Calculated properties

crystal & symmetry & method & formation energy [eV per atom] & lab value \\
\hline
Zn2AuInSn2Te8 & P-4 & r²SCAN & -0.32 & - \\
Ni3CdZn2Al12 & P4/mmm & r²SCAN & -0.24 & - \\
zirconium nitride (ZrN) & P6_3/mmc & r²SCAN+rVV10 & -2.01 & ZrN (Fm-3m): formation enthalpy -87 kcal/mol (298 K) \\
BaAu2O4 & I4_1/a & B3LYP & -1.14 & - \\